Cs2PdC2 (P-3m1), (11-20) surface, 11.5 Å film by GGA-PBE -> surface energy 0.22 J/m²
zinc-blende magnesium telluride, (1 1 0) slab, thickness t = 20.7 Å by GGA-PBE -> surface energy 0.32 J/m²
tetragonal RuRhAl2 (#123), (1 1 0) slab, thickness t = 4.2 Å by GGA-PBE (remark: doubtful: it includes the strain energy of another functional's geometry) -> surface energy 2.24 J/m²
TiNbRu2 (Fm-3m), (110) surface, 8.7 Å film by r²SCAN -> surface energy 2.25 J/m²
SnGeTe2 (Cm), (010) surface, 8.6 Å film by GGA-PBEsol -> surface energy 0.31 J/m²
orthorhombic ordered Hf0.5Ti0.5Si (#31), (1 0 0) slab, thickness t = 3.7 Å by GGA-PBEsol -> surface energy 2.17 J/m²
D019 WCo3 (P63/mmc), (0001) surface, 8.1 Å film by GGA-PBEsol -> surface energy 3.15 J/m²
PdNi2 (P-3m1), (10-10) surface, 9.1 Å film by r²SCAN (remark: doubtful: it includes the strain energy of another functional's geometry) -> surface energy 1.89 J/m²
tetragonal PdCu3As2 (#115), (0 0 1) slab, thickness t = 5.9 Å by MACE-MPA-0 (machine-learned potential) -> surface energy 0.49 J/m²
tetragonal IrPdGe (#129), (1 0 0) slab, thickness t = 9.7 Å by r²SCAN (remark: doubtful: it includes the strain energy of another functional's geometry) -> surface energy 1.52 J/m²
cubic silver(I) oxide, (1 1 1) slab, thickness t = 8.3 Å by GGA-PBE -> surface energy 0.48 J/m²
rock-salt lead selenide (#225), (0 0 1) slab, thickness t = 12.4 Å by GGA-PBEsol (remark: doubtful: it includes the strain energy of another functional's geometry) -> surface energy 0.22 J/m²
CsCl-type rubidium iodide (#221), (1 1 0) slab, thickness t = 9.2 Å by PBEsol+D3 -> surface energy 0.27 J/m²
orthorhombic zinc chloride, (0 1 0) slab, thickness t = 11.7 Å by MACE-MPA-0 (machine-learned potential) -> surface energy 0.18 J/m²
hexagonal Ti4InC2Sb (#187), (11-20) slab, thickness t = 4.8 Å by PET-MAD-S 1.6 (machine-learned potential) -> surface energy 2.12 J/m²
monoclinic Sb2AsS2 (#12), (1 1 0) slab, thickness t = 7.3 Å by GGA-PBEsol -> surface energy 0.44 J/m²
rutile tin dioxide (#136), (0 0 1) slab, thickness t = 9.6 Å by r²SCAN (remark: doubtful: it includes the strain energy of another functional's geometry) -> surface energy 2.19 J/m²
HfSiO4 (Pmn21), (100) surface, 6.0 Å film by revPBE (remark: doubtful: it includes the strain energy of another functional's geometry) -> surface energy 0.30 J/m²
Zn2SeS (P3m1), (11-20) surface, 9.7 Å film by r2SCAN+rVV10 (remark: doubtful: it includes the strain energy of another functional's geometry) -> surface energy 0.53 J/m²
monoclinic Fe2Ni3Al5 (#12), (0 1 0) slab, thickness t = 7.9 Å by GGA-PBEsol (remark: doubtful) -> surface energy 2.22 J/m²
orthorhombic HfZrNbN3 (#44), (0 1 0) slab, thickness t = 9.0 Å by GGA-PBE -> surface energy 1.41 J/m²
tetragonal LaRhGe3 (#107), (1 0 0) slab, thickness t = 4.4 Å by r2SCAN+rVV10 (remark: doubtful: it includes the strain energy of another functional's geometry) -> surface energy 1.25 J/m²
TlBS3 (P21/c), (010) surface, 5.9 Å film by GGA-PBEsol -> surface energy 0.08 J/m²
orthorhombic Ti3Sn (#63), (0 0 1) slab, thickness t = 7.1 Å by MACE-MPA-0 (machine-learned potential) -> surface energy 1.47 J/m²
rhombohedral C3Si (#160), (11-20) slab, thickness t = 4.3 Å by PW91 (remark: doubtful: it includes the strain energy of another functional's geometry) -> surface energy 1.94 J/m²
orthorhombic VPdNi (#44), (1 1 0) slab, thickness t = 6.5 Å by GGA-PBE -> surface energy 1.91 J/m²
tetragonal TaSi2 (tantalum disilicide) (#139), (0 0 1) slab, thickness t = 16.3 Å by PET-OMAD-S (machine-learned potential) -> surface energy 2.14 J/m²
cubic Sr2InPO6 (#225), (1 1 0) slab, thickness t = 10.9 Å by GGA-PBEsol -> surface energy 1.64 J/m²
orthorhombic CrAs (chromium arsenide) (#62), (1 0 0) slab, thickness t = 11.2 Å by GGA-PBEsol (remark: doubtful: the cells may differ in a second way, such as a distortion that only some of them made, so their differences needn't come from the stated change) -> surface energy 2.16 J/m²
orthorhombic Mn2FeSn (#40), (1 0 0) slab, thickness t = 4.3 Å by GGA-PBE (remark: doubtful) -> surface energy 1.32 J/m²
RbSbF6 (R-3), (11-20) surface, 7.7 Å film by GGA-PBEsol -> surface energy 0.07 J/m²
zinc-blende aluminum nitride, (1 1 0) slab, thickness t = 9.3 Å by GGA-PBEsol -> surface energy 2.44 J/m²